DFT results

PBEsol on r2SCAN+rVV10 geometries gives an M-phase (P21/c) HfO2 (-111) film with 5 layers of metal ions and vacuum on both sides (peroxide-type oxygen adsorption on both sides, 4 O per side per 44 Å² cell) (remark: not checked against measurements) a surface formation energy (mean of both faces, relative to the crystal and free O2 at 0 K) of 1.99 J m-2, an energy with respect to the bulk monoclinic (P21/c) phase and isolated O2 at 0 K of 539.8 meV per cation, a surface peroxide formation energy E_f per extra O atom (bare slab reference, O2 reservoir, negative if favorable) of 0.549 eV and an absolute difference in E_vac between the top and bottom surfaces of 0.00 eV.
LDA on r2SCAN+rVV10 geometries gives an unsupported 6-cation-layer (011) slab cleaved from ferroelectric o-Hf0.5Zr0.5O2 (Pca21) (c-axis polarization, plane-by-plane Hf/Zr alternation, 1 extra F⁻ on the + surface and as many F in place of O on the − surface per 37 Å² cell) (remark: not checked against measurements) a surface formation energy (mean of both faces, relative to the crystal and free HF and H2O at 0 K) of 1.10 J m-2, an E − E_ref (ref.: bulk monoclinic P21/c with isolated HF and H2O at 0 K) of 471.2 meV per cation, a bulk energy of the parent phase with respect to monoclinic P21/c bulk of 43.3 meV per cation, a total-energy change from the pristine slab per charge pair introduced at the surfaces, with HF as reactant and H2O as product (negative = exothermic) of -4.230 eV and an electron potential energy in vacuum outside the positive polar surface minus that outside the negative one of 1.75 eV.
one-shot HSE06 on r2SCAN+rVV10 orbitals and geometries predicts that a vacuum-separated ZrO2 (110) slab containing 6 cation planes and constructed from the tetragonal structure (space group P42/nmc) (3.6 × 3.6 × 5.2 Å cell setting, -1.5% equibiaxial strain, adsorbate-free) (remark: not checked against measurements; it may have no barrier to the lower form; only metastable) has a surface formation energy (mean of both faces, relative to the equally strained crystal) of 1.68 J m-2 and an excess energy over the strain-free bulk monoclinic polymorph (P21/c) of 561.8 meV per cation.